{"formula": "single Ir_Si defect in the first atomic layer of Ni/Si-terminated NiSi(010)", "case": "indices refer to a cell with b < a < c", "xc": "rev-vdW-DF2", "remark": "a host atom moved far off its site", "height of Ir relative to the top atomic plane of the clean surface [angstrom]": 0.29, "off-center displacement of Ir [angstrom]": 0.63, "r(Ir–nearest Si) [angstrom]": 2.36, "r(Ir–nearest Ni) [angstrom]": 2.52, "partial charge on Ir from Bader analysis [e]": -0.88, "largest shift in a host atom's position [angstrom]": 1.21}